{"formula": "Ca4ZnAg", "sg": "#97", "xc": "PET-OMat-S (machine-learned potential)", "remark": "doubtful: the cell and its end members may not have kept one structure", "enthalpy of mixing ΔH_mix from the I4/mcm end members Ca2Ag and Ca2Zn [meV/atom]": 6.168}
{"formula": "Ca8ZnAg3", "sg": "#89", "xc": "r²SCAN", "remark": "doubtful: the cell and its end members may not have kept one structure", "enthalpy of mixing ΔH_mix from the I4/mcm end members Ca2Ag and Ca2Zn [meV/atom]": 0.217}
{"formula": "Ca8Zn3Ag", "sg": "#89", "xc": "r²SCAN", "remark": "doubtful: the cell and its end members may not have kept one structure", "enthalpy of mixing ΔH_mix from the I4/mcm end members Ca2Ag and Ca2Zn [meV/atom]": 1.275}